According to r2SCAN, BiSO (space group I4/mmm) has a softest optical mode frequency at q = 0 (negative if unstable) of 55.73 cm⁻¹.
According to PET-OMat-S (machine-learned potential), Au1 Nb2 Pt1 (space group P4/mmm) has an incompressibility of 195 GPa.